DFT results

detailed balance with unit sticking on r2SCAN+rVV10//rev-vdW-DF2 run on SiF2I2 adspecies on the Si termination of C54 TiSi2(111) (remark: the same calculation in rev-vdW-DF2 missed its lab check on binding energies) finished: log10 of the desorption rate constant in s⁻¹ at 200 °C = 12.6, log10 of the desorption rate constant in s⁻¹ at 300 °C = 13.3, log10 of the desorption rate constant in s⁻¹ at 400 °C = 13.8
detailed balance with unit sticking on r2SCAN+rVV10//rev-vdW-DF2 run on AlCl2I adsorbed on Al-terminated theta-CuAl2(001) (remark: the same calculation in rev-vdW-DF2 missed its lab check on binding energies) finished: log10 of the desorption rate constant in s⁻¹ at 200 °C = -3.2, log10 of the desorption rate constant in s⁻¹ at 300 °C = 0.3, log10 of the desorption rate constant in s⁻¹ at 400 °C = 2.7
detailed balance with unit sticking on rev-vdW-DF2 run on adsorbed HI on Ni(111) (remark: this method missed its lab check on binding energies; some starts fell apart, so it may be short-lived) finished: log10 of the desorption rate constant in s⁻¹ at 200 °C = 8.7, log10 of the desorption rate constant in s⁻¹ at 300 °C = 9.7, log10 of the desorption rate constant in s⁻¹ at 400 °C = 10.3
detailed balance with unit sticking on RPBE//rev-vdW-DF2 run on CoCp(CO)2 adsorbed on Al/Co-terminated CoAl(110) (remark: the same calculation in rev-vdW-DF2 missed its lab check on binding energies; the program warned about an electronic state) finished: log10 of the desorption rate constant in s⁻¹ at 200 °C = 5.6, log10 of the desorption rate constant in s⁻¹ at 300 °C = 7.8, log10 of the desorption rate constant in s⁻¹ at 400 °C = 9.3
detailed balance with unit sticking on r2SCAN+rVV10//rev-vdW-DF2 run on adsorbed Mo(PF3)6 on Mo(110) (remark: the same calculation in rev-vdW-DF2 missed its lab check on binding energies) finished: log10 of the desorption rate constant in s⁻¹ at 200 °C = 12.0, log10 of the desorption rate constant in s⁻¹ at 300 °C = 13.0, log10 of the desorption rate constant in s⁻¹ at 400 °C = 13.7
detailed balance with unit sticking on optB88-vdW//rev-vdW-DF2 run on CH4 on Al-terminated Al3Ta(110) (remark: the same calculation in rev-vdW-DF2 missed its lab check on binding energies) finished: log10 of the desorption rate constant in s⁻¹ at 200 °C = 11.1, log10 of the desorption rate constant in s⁻¹ at 300 °C = 11.2, log10 of the desorption rate constant in s⁻¹ at 400 °C = 11.2
detailed balance with unit sticking on rev-vdW-DF2 run on SiH4 adsorbed on Ni/Si-terminated NiSi(010) (axes b < a < c) (remark: this method missed its lab check on binding energies; some starts fell apart, so it may be short-lived) finished: log10 of the desorption rate constant in s⁻¹ at 200 °C = 7.8, log10 of the desorption rate constant in s⁻¹ at 300 °C = 9.2, log10 of the desorption rate constant in s⁻¹ at 400 °C = 10.1
detailed balance with unit sticking on r2SCAN+rVV10//rev-vdW-DF2 run on SiO(ads) on Si-terminated WSi2(112), tetragonal phase (remark: the same calculation in rev-vdW-DF2 missed its lab check on binding energies) finished: log10 of the desorption rate constant in s⁻¹ at 200 °C = -12.9, log10 of the desorption rate constant in s⁻¹ at 300 °C = -7.8, log10 of the desorption rate constant in s⁻¹ at 400 °C = -4.3
detailed balance with unit sticking on optB88-vdW//rev-vdW-DF2 run on adsorbed BH3 on Ir(111) (remark: the same calculation in rev-vdW-DF2 missed its lab check on binding energies) finished: log10 of the desorption rate constant in s⁻¹ at 200 °C = -10.1, log10 of the desorption rate constant in s⁻¹ at 300 °C = -5.4, log10 of the desorption rate constant in s⁻¹ at 400 °C = -2.2
detailed balance with unit sticking on r2SCAN+rVV10//rev-vdW-DF2 run on MoO2I on Si-terminated Mo3Si(110) (remark: the same calculation in rev-vdW-DF2 missed its lab check on binding energies) finished: log10 of the desorption rate constant in s⁻¹ at 200 °C = -32.3, log10 of the desorption rate constant in s⁻¹ at 300 °C = -23.3, log10 of the desorption rate constant in s⁻¹ at 400 °C = -17.1
detailed balance with unit sticking on optB88-vdW//rev-vdW-DF2 run on HI on Si-terminated NbSi2(10-12) (remark: the same calculation in rev-vdW-DF2 missed its lab check on binding energies) finished: log10 of the desorption rate constant in s⁻¹ at 200 °C = 11.3, log10 of the desorption rate constant in s⁻¹ at 300 °C = 11.9, log10 of the desorption rate constant in s⁻¹ at 400 °C = 12.2
detailed balance with unit sticking on rev-vdW-DF2 run on PtCl2 adsorbed on Si-terminated PtSi(011) (axes b < a < c) (remark: this method missed its lab check on binding energies) finished: log10 of the desorption rate constant in s⁻¹ at 200 °C = -29.9, log10 of the desorption rate constant in s⁻¹ at 300 °C = -21.9, log10 of the desorption rate constant in s⁻¹ at 400 °C = -16.3
detailed balance with unit sticking on optB88-vdW//rev-vdW-DF2 run on adsorbed CH3C(CH2)OH on Rh(211) (remark: the same calculation in rev-vdW-DF2 missed its lab check on binding energies) finished: log10 of the desorption rate constant in s⁻¹ at 200 °C = -1.0, log10 of the desorption rate constant in s⁻¹ at 300 °C = 2.2, log10 of the desorption rate constant in s⁻¹ at 400 °C = 4.4
detailed balance with unit sticking on optB88-vdW//rev-vdW-DF2 run on HN(CH3)2* on the Si-terminated RhSi(011) surface (MnP structure type, axes b < a < c) (remark: the same calculation in rev-vdW-DF2 missed its lab check on binding energies) finished: log10 of the desorption rate constant in s⁻¹ at 200 °C = 0.8, log10 of the desorption rate constant in s⁻¹ at 300 °C = 3.5, log10 of the desorption rate constant in s⁻¹ at 400 °C = 5.4
detailed balance with unit sticking on rev-vdW-DF2 run on CH3C(CH2)CH3 adsorbed on Al-terminated γ-TiAl(110) (remark: this method missed its lab check on binding energies) finished: log10 of the desorption rate constant in s⁻¹ at 200 °C = 10.9, log10 of the desorption rate constant in s⁻¹ at 300 °C = 11.6, log10 of the desorption rate constant in s⁻¹ at 400 °C = 12.2
detailed balance with unit sticking on r2SCAN+rVV10//rev-vdW-DF2 run on SiF2 on Si-terminated CoSi2(111) (remark: the same calculation in rev-vdW-DF2 missed its lab check on binding energies) finished: log10 of the desorption rate constant in s⁻¹ at 200 °C = -9.6, log10 of the desorption rate constant in s⁻¹ at 300 °C = -5.0, log10 of the desorption rate constant in s⁻¹ at 400 °C = -1.8
detailed balance with unit sticking on rev-vdW-DF2 run on Si-terminated hexagonal MoSi2(10-11) with adsorbed CH3CH2CH3 (remark: this method missed its lab check on binding energies) finished: log10 of the desorption rate constant in s⁻¹ at 200 °C = 11.9, log10 of the desorption rate constant in s⁻¹ at 300 °C = 12.3, log10 of the desorption rate constant in s⁻¹ at 400 °C = 12.6
detailed balance with unit sticking on r2SCAN+rVV10//rev-vdW-DF2 run on CH3NCH2 on Al-terminated Al3Ti(110) (remark: the same calculation in rev-vdW-DF2 missed its lab check on binding energies) finished: log10 of the desorption rate constant in s⁻¹ at 200 °C = 3.6, log10 of the desorption rate constant in s⁻¹ at 300 °C = 6.1, log10 of the desorption rate constant in s⁻¹ at 400 °C = 7.8
detailed balance with unit sticking on optB88-vdW//rev-vdW-DF2 run on cyclo[C(CH3)CH2CH2CH2CH] adsorbed on Sc/Si-terminated ScSi(010) (axes c < a < b) (remark: the same calculation in rev-vdW-DF2 missed its lab check on binding energies; the program warned about an electronic state) finished: log10 of the desorption rate constant in s⁻¹ at 200 °C = 7.2, log10 of the desorption rate constant in s⁻¹ at 300 °C = 8.8, log10 of the desorption rate constant in s⁻¹ at 400 °C = 10.0
detailed balance with unit sticking on RPBE//rev-vdW-DF2 run on surface-bound CH3CHO on IrSi (011) in the b < a < c axis setting, Si-terminated (remark: the same calculation in rev-vdW-DF2 missed its lab check on binding energies) finished: log10 of the desorption rate constant in s⁻¹ at 200 °C = 10.6, log10 of the desorption rate constant in s⁻¹ at 300 °C = 11.9, log10 of the desorption rate constant in s⁻¹ at 400 °C = 12.8
detailed balance with unit sticking on optB88-vdW//rev-vdW-DF2 run on adsorbed CH2CHI on Cu(111) (remark: the same calculation in rev-vdW-DF2 missed its lab check on binding energies) finished: log10 of the desorption rate constant in s⁻¹ at 200 °C = 9.8, log10 of the desorption rate constant in s⁻¹ at 300 °C = 10.8, log10 of the desorption rate constant in s⁻¹ at 400 °C = 11.5
detailed balance with unit sticking on optB88-vdW//rev-vdW-DF2 run on SiH3N(C(CH3)(NCH3))(CH3) adsorbed on Co/Si-terminated CoSi(100) (remark: the same calculation in rev-vdW-DF2 missed its lab check on binding energies; some starts fell apart, so it may be short-lived) finished: log10 of the desorption rate constant in s⁻¹ at 200 °C = -7.1, log10 of the desorption rate constant in s⁻¹ at 300 °C = -2.3, log10 of the desorption rate constant in s⁻¹ at 400 °C = 1.0
detailed balance with unit sticking on rev-vdW-DF2 run on Ni(tmeda)Cl2 adsorbed on Al/Ni-terminated NiAl(110), tmeda: tetramethylethylenediamine (remark: this method missed its lab check on binding energies) finished: log10 of the desorption rate constant in s⁻¹ at 200 °C = 0.1, log10 of the desorption rate constant in s⁻¹ at 300 °C = 2.9, log10 of the desorption rate constant in s⁻¹ at 400 °C = 4.9
detailed balance with unit sticking on RPBE//rev-vdW-DF2 run on HN(CH3)2 adsorbed on Ni-terminated δ-Ni2Si(100) (axes b < a < c) (remark: the same calculation in rev-vdW-DF2 missed its lab check on binding energies) finished: log10 of the desorption rate constant in s⁻¹ at 200 °C = 9.6, log10 of the desorption rate constant in s⁻¹ at 300 °C = 10.8, log10 of the desorption rate constant in s⁻¹ at 400 °C = 11.6